Ca2ZnGa3Al4 (space group P-4m2, No. 115) by PBEsol -> lowest zone-centre optic mode frequency (negative when imaginary) 43.77 cm⁻¹, phonon-limited basal-plane resistivity at 300 K 17.53 micro-ohm cm, phonon-limited resistivity along the c axis at 300 K 113.8 micro-ohm cm, total EPC strength λ 0.402, mean free path of electrons at 300 K 9.283 nm